crystal	case	functional	remark	spin-up minus spin-down s-electron count in the atomic PAW sphere [electrons]	p-projected spin density integrated over the atomic PAW sphere [electrons]	d-orbital spin population in the atom's PAW sphere [electrons]
amorphous indium gallium zinc oxide with an atomic ratio of In:Ga:Zn = 2:3:1	Zn atom (neighbours O at 1.94, 1.96 and 2.02 Å; H at 1.69 Å; nearest metal Ga at 3.08 Å; 1.69 Å from the defect) at an O vacancy holding one H (charge 0; as H on metal; the missing O was bonded to 1 In, 1 Ga and 1 Zn; nearest metals Ga at 1.9 Å, Zn at 2.0 Å, In at 2.1 Å, In at 3.2 Å and In at 3.2 Å)	HSE06 on r²SCAN geometries	a learned potential made the glass; it may ionize in a larger cell; this form is never the stable one in HSE06	0.010	0.009	0.003